First-principles data

Ge2ZrTiO6 (R3m), +1.2% uniaxial strain along [0001]
functional: GGA-PBE
calculated Eg: 2.35 eV

zinc blende gallium nitride (F-43m)
functional: HSE
calculated Eg: 2.86 eV
measured: band gap = 3.27 eV (zincblende, direct)